YbAgS2 in I41/amd
functional: r2SCAN+rVV10
remark: the magnetic order is undecided
net magnetization: 0.00 μB/atom

SnZnRb2Se4 in I-42m
functional: DFT (r2SCAN)
shear modulus of elasticity: 14 GPa
Young's modulus (Y): 35 GPa